Computed values

r2SCAN predicts that Ca2Zn6Ga (P-3m1, trigonal) has a mean Ca Bader volume of 14.2 Å3, a mean Zn Bader volume of 18.8 Å3 and a mean Ga Bader volume of 23.5 Å3. r2SCAN predicts that C15 PrNi2 has a mean Pr Bader volume of 18.6 Å3 and a mean Ni Bader volume of 15.0 Å3. r2SCAN gives Ag5ScSe4 (C2/m, monoclinic) a mean Ag Bader volume of 19.2 Å3, a mean Sc Bader volume of 11.1 Å3 and a mean Se Bader volume of 26.3 Å3. r2SCAN gives La5AgGa4 (P4/mmm, tetragonal) a mean La Bader volume of 24.9 Å3, a mean Ag Bader volume of 30.2 Å3 and a mean Ga Bader volume of 28.9 Å3.